First-principles data

## single Cu adatom at an Sn-substituted close-packed step of Cu(100), with every second edge atom replaced by Sn
transition-state theory on RPBE with r2SCAN+rVV10's prefactor results
remark: the same calculation in r2SCAN+rVV10 missed its lab check on barriers; the adatom is metastable, as it's lower once it enters or rearranges the surface; the added element's arrangement is assumed
Γ_edge per path for hops along the step foot at 25 °C: 7.4e+06 s⁻¹
Γ_edge per path for hops along the step foot at 100 °C: 1e+08 s⁻¹
Γ_edge per path for hops along the step foot at 250 °C: 2e+09 s⁻¹
Γ_edge per path for hops along the step foot at 400 °C: 1e+10 s⁻¹